First-principles data

Formula; Symmetry; Functional; Remark; Energy of mixing from NaBa3N and NaBa3P in the P63/mmc structure [meV/atom]
Na₂Ba₆PN; #164; rev-vdW-DF2; doubtful: it includes the strain energy of another functional's geometry; 22.93